Calculated properties

Crystal & Symmetry & Case & Functional & Result \\
\hline
GeSi3O8 & C2/m & +2% biaxial strain in the (100) plane & r²SCAN & lowest optical phonon at the zone centre (negative if imaginary) 232.8 cm⁻¹; mean electronic relative permittivity 3.492; long-wavelength refractive index (mean over directions) 1.869 \\
AgAl3 & P-6m2 & - & GGA-PBEsol & lowest optical phonon at the zone centre (negative if imaginary) 85.32 cm⁻¹ \\
KInF$_4$ & No. 119 & - & PET-MAD-S 1.6 (machine-learned potential) & lowest optical phonon at the zone centre (negative if imaginary) -143.7 cm⁻¹ \\
NaTaO$_3$ & No. 161 & - & GGA-PBEsol & lowest optical phonon at the zone centre (negative if imaginary) 42.71 cm⁻¹; mean electronic relative permittivity 5.282; long-wavelength refractive index (mean over directions) 2.298; birefringence (extraordinary less ordinary index) 0.017 \\